DFT results

Formula, Symmetry, Method, Result
AuGaHf, F-43m, evGW@r2SCAN, theoretical band gap 0.9 eV
Ge2La2ScZr, Immm, optB88-vdW, density of states within about 0.2 eV of the Fermi energy 1.431 states/eV per atom
Ag2YZn2, I4/mmm, r²SCAN, mean atomic volume 19 Å^3/atom
Cd2Pb2SeTe3, P3m1, BEEF-vdW, ΔH_f -0.4 eV per atom
Au2CdI4, I-42m, r²SCAN, mean atomic volume 37 Å^3/atom
GaSH, P-6m2, r²SCAN, mean atomic volume 12 Å^3/atom
Lu4NbSi4V3, I-42m, SevenNet-l3i5 (machine-learned potential), isotropic shear modulus μ (Hill approximation) 27.87 GPa; VRH-averaged elastic modulus E 75.78 GPa; C11 162.1 GPa; C12 29.83 GPa; C13 66.37 GPa; C33 167.1 GPa
Al3Ru4Ti, P4/mmm, r²SCAN, room-temperature resistivity 13 μΩ cm